Simulation summary

Ti₄ZnSn (C2/m)
functional: DFT-r2SCAN
logarithmic derivative of the magnetic moment with respect to volume: 10.5
bulk modulus −V(∂P/∂V): 113 GPa

NH4Fe(SO4)2 (R3)
functional: r2SCAN+U+rVV10
energy above hull (E_hull): 0.0 meV atom⁻¹
density: 2.80 g/cc
expt.: NH4Fe(SO4)2 (hexagonal, P321): density = 2.49 g/cm³ (295 K)

NaAgCaCl₄ (Imma)
functional: r2SCAN+rVV10
n-type DOS effective mass: 0.43 m_e
conduction-band effective DOS at room temperature: 7.1e+18 cm^-3
energy difference between the first and second conduction bands: 1.25 eV
hole eff. mass: 3.3 m_e
hole DOS mass m_dh: 3.4 m_e
effective density of states in the valence band at room temperature: 1.6e+20 cm^-3

CsH₂F₃ (P2₁2₁2₁)
functional: DFT-r2SCAN
average volume of cesium atoms by Bader partitioning: 36.3 Å³
average volume of hydrogen atoms by Bader partitioning: 0.9 Å³
average volume of fluorine atoms by Bader partitioning: 18.7 Å³

Rb2Cu2MnCl6 (C2/m)
functional: r2SCAN+U+rVV10 shifted to the HSE06 gap
direct optical absorption onset E_onset at 1 μm⁻¹: 3.77 eV
theoretical absorption edge offset above E_g: 0.21 eV
direct optical absorption onset E_onset at 10 μm⁻¹: 4.40 eV
589 nm absorption coefficient due to k-conserving transitions: 0.00 per μm
limiting efficiency of a 0.5-micrometre-thick solar cell based on the direct absorption spectrum: 0.4 %

NiRh₂Zn₈ (Immm)
functional: DFT-r2SCAN
bare conduction-electron plasma energy E_p: 5.09 eV
smallest principal Drude plasma energy ħω_p: 3.72 eV
position of the lowest plasmon resonance: 13.60 eV
−Re(ε)/Im(ε) at a wavelength of 633 nm: 0.30
solar absorptance of an opaque sample: 37 %
luminous transmittance of a 10 nm thick film: 28 %

MgIn₄SnSe₈ (R3m)
functional: r2SCAN+rVV10
density of states at the Fermi level with spin-orbit coupling: 0.27 per eV per atom

AcZn₂VN₄ (I4̄2m)
functional: r2SCAN shifted to the HSE06 gap
theoretical absorption edge offset above E_g: 0.36 eV
direct optical absorption onset E_onset at 10 μm⁻¹: 3.10 eV
589 nm absorption coefficient due to k-conserving transitions: 0.00 per μm
limiting efficiency of a 0.5-micrometre-thick solar cell based on the direct absorption spectrum: 6.9 %